At the r²SCAN level, the UTeS (101) surface in Pnma, #62 (Te-terminated, with U beneath) shows a U magnetic moment (topmost sites, within atomic spheres) of 1.89 μB.
According to r²SCAN, the MnIr₈ (110) surface in I4/mmm, #139 (terminated by 3 Ir, with MnIr₂ beneath) has an Ir magnetic moment (topmost sites, within atomic spheres) of 0.15 μB and a Mn magnetic moment (topmost sites, within atomic spheres) of 3.27 μB.